* FePt5 (P-62m), (10-10) face, d_slab = 8.2 Å: DFT-PBEsol work function φ 5.4 eV
* CaBi2SnO6 (R3), nitrogen on the oxygen site (N_O) (4-fold site), 1 out of 18: DD-r2SCANH M_tot per cell 1 μB, largest single-site spin moment (m_max) 0.546 μB
* CsBr3 (R-3m), (11-20) face, d_slab = 9.6 Å: DFT (LDA) IP 6.3 eV
* Mg4IrPtSi2 (P-6m2), (11-20) face, d_slab = 8.4 Å: DFT (LDA) density of electronic states g(E) within roughly 0.2 eV on either side of the Fermi level 0.285 states/eV per atom
* ZrTeS4, selenium on the sulfur site (Se_S) (next to 2 Te and 1 Zr) in a sheet, 1 out of 48: DFT-HSE06 (remark: doubtful: the cells may differ in a second way, such as a distortion that only some of them made, so their differences needn't come from the stated change) IP 6.5 eV
* HfNb2P (Cmcm), (010) face, d_slab = 14.7 Å: DFT-PBEsol work function φ 3.8 eV
* CsK2Cr3Te6 (C2/m): B3LYP net magnetic moment μ 0.8 μB per atom
* MgZr2In5 (Pbam): DFT-r2SCAN density of electronic states g(E) within roughly 0.4 eV on either side of the Fermi level 0.391 states/eV per atom
* CsAuClF2 (C2/m), (010) face, d_slab = 9.8 Å: HSEsol IP 7.1 eV
* Rh3GeBi2 (Cmc21): MS-PBEl density of electronic states g(E) within roughly 0.4 eV on either side of the Fermi level 0.519 states/eV per atom
* Zn2NI (Pnma), (001) face, d_slab = 11.8 Å: DFT-HSE06 calculated minimum direct band gap 2.886 eV
* K2Pt (Fm-3m), (111) face, d_slab = 8.6 Å: GW (G0W0 from r2SCAN) calculated minimum direct band gap 2.615 eV
* Ti4Co7Ge6 (Im-3m): DFT-HSE06 density of electronic states g(E) within roughly 0.4 eV on either side of the Fermi level 0.623 states/eV per atom
* Sr2RuH6 (Fm-3m), (110) surface, 5.3 Å film: DFT-HSE06 EA 1.5 eV
* Hf3S5Te (P31m), isolated sheet, 2-layer stack: mBEEF calculated minimum direct band gap 1.662 eV
* MgZn3O4 (I4/mmm), (100) surface, 6.4 Å film: HISS EA 2.6 eV
* InAl2AsSb2 (Imm2), (010) face, d_slab = 12.9 Å: HISS+SOC (remark: doubtful: it includes the strain energy of another functional's geometry) surface energy γ 0.7 J/m^2
* B4PAs2Sb (Cm), (010) surface, 6.8 Å film: DFT-r2SCAN mean nearest-neighbour distance 2.002 Å, distance between the top and bottom atomic planes of the slab 5.826 Å, minimum interatomic distance 1.899 Å
* Al5P2Sb3 (Imm2), neutral H interstitial, 30-atom cell, from the pure elements: DFT-HSE06 (remark: doubtful: it includes the strain energy of another functional's geometry) formation energy 1.6 eV
* MgScPtCu (F-43m), neutral Cu vacancy, 32-atom cell: DFT-HSE06 density of electronic states g(E) within roughly 0.4 eV on either side of the Fermi level 0.483 states/eV per atom
* CrRh (P4/mmm): DFT-HSE06 calculated energy band gap 0.0 eV
* Cu2SbTe3 (Cc): DFT-HSE06 (remark: doubtful: it includes the strain energy of another functional's geometry) formation enthalpy -0.1 eV per atom
* NbRuCoAg (Pmmm), Fe substituting for Co, 1 in 8: DFT-PBEsol ΔE_sub 0.2 eV
* AsSBr (P21/m), zinc on the arsenic site (Zn_As), 1 out of 8: r2SCAN+D3(BJ)-ATM ΔE_sub -0.7 eV
* CaAg2ZnF8 (C2/m): DFT-PBEsol density of electronic states g(E) within roughly 0.4 eV on either side of the Fermi level 0.405 states/eV per atom
* ScPd6PbGe (P-6): DFT-HSE06 polycrystalline longitudinal sound velocity 4.147 km s⁻¹, vt (polycrystal) 1.911 km s⁻¹, Debye temperature ΘD from the average sound velocity 251.7 K
* K2TaBr4I2 (I4/mmm): PET-MAD-S 1.6 (machine-learned potential) cell volume per atom 35 Å³/atom
* RhCoCuAl3 (Amm2), (010) face, d_slab = 8.3 Å: DFT-PBEsol calculated energy band gap 0.0 eV
* Sc4RhCu2Ga (R-3m), (10-10) face, d_slab = 6.6 Å: r2SCAN+D3(BJ) calculated energy band gap 0.0 eV
* K3NbSe2Te2 (Fmm2): DFT-r2SCAN cell volume per atom 37 Å³/atom
* Ta2PtAl3 (P63/mmc): DFT-PBEsol formation enthalpy -0.6 eV per atom
* Mo5Pt4 (I4/mmm): DFT (LDA) density of electronic states g(E) within roughly 0.2 eV on either side of the Fermi level 0.809 states/eV per atom